Calculated properties

crystal & symmetry & system & functional & binding energy of chains in HSE06+TS [meV/Å] \\
\hline
As2TeS2 & C2/m & scheme: MBD, parts: chains & HSE06+TS & 270 \\
stibnite Sb2S3 & Pnma & scheme: MBD-FI, parts: chains & HSE06+TS (on r2SCAN+rVV10's structures) & 386 \\